According to r2SCAN meta-GGA, the recoil ejection of SiF from the surface of Si(111):Cl (1 Cl per top Si) after Cl → F exchange at 5.2 sites/nm² (kick along the outward normal to the group SiF as a whole, which has 3 Si-Si bonds to the surface and whose Si lies 2.06 Å below the highest atom, 1.15 nm² cell at 0 K) (remark: Bader's method divides the host's own bonds unreliably) has an initial Bader charge of the Si recoil atom of 0.76 e and a mean Bader charge ⟨q_Si⟩ of its bonding partners before the recoil of 0.07 e.